DFT results

Na₂Pt₂P₂S₇O (Cm) by DFT-HSE06 (remark: doubtful: it includes the strain energy of another functional's geometry) => excess enthalpy over a mechanical mixture of I4/mcm NaPtPS₄ and I4/mcm NaPtPO₄ 12.92 meV/atom